Simulation summary

Task: estimate the PBEsol on HSE06 geometries result for a Ti substitutional on Si complexed with O in an interstitial position (Ti_Si–O_i) in 4H-silicon carbide (P63mc, No. 186) (4H polytype, charge -1, spin 1/2, on the quasi-cubic site of Si, about Cs symmetry, nucleus: C with 4 Si at 1.86 to 1.92 Å, 4.7 Å from the atom with the most spin) (remark: this charge is never the stable one; sensitive to the k-mesh).
Answer: isotropic HFCC for ¹³C 23.1 MHz, ¹³C anisotropic hyperfine parameter b (A∥ = a + 2b) 0.77 MHz and N↑ − N↓ in the atom's Voronoi cell 0.010 electrons

Q: What does r2SCAN on HSE06 geometries give for an Al substitutional complexed with a C interstitial (Al_C–C_i) in cubic diamond (carbon) (charge 0, spin 1/2, about C1 symmetry, nucleus: C with 4 C at 1.49 to 1.55 Å, 2.24 Å from the atom with the most spin) (remark: in a test radical the isotropic part was over 25% off the all-electron value)?
A: The isotropic HFCC for ¹³C is 36.4 MHz and the ¹³C anisotropic hyperfine parameter b (A∥ = a + 2b) is 4.04 MHz.